Computed values

## Sc6AgTe2 [P-62m], (10-10) surface, 6.7 Å film
r2SCAN+rVV10 results
electron work function: 3.4 eV

## CrP [I41md], (100) surface, 10.5 Å film
PBEsol results
remark: doubtful
electron work function: 4.8 eV